the gas-phase ion-pair formation e⁻ + SiH2F(NsBu2) → SiH2F⁻ + NsBu2⁺ (rearranged) + e⁻ | PBE0-D3(BJ)//ωB97X-D3(BJ) (remark: not checked against measurements) | thermochemical threshold energy at 0 K 7.11 eV
amorphous In-Ga-Zn-O (In:Ga:Zn = 2:2:1), O atom (bonded to 2 In and 1 Ga; 3.92 Å from the defect) at interstitial H (charge +1; as a hydroxyl; nearest metals Zn at 2.3 Å, In at 2.5 Å, Zn at 2.6 Å, In at 2.6 Å and In at 2.8 Å) | r2SCAN (remark: not checked against measurements; a learned potential made the glass; without the cell's charged background, about 0.2 eV higher per unit of positive charge; with the core hole its sign may differ) | initial-state O 1s binding-energy shift (relative to its element's mean in the defect-free film) 0.10 eV | initial-state O 1s binding-energy shift (relative to the same atom without the defect) 0.14 eV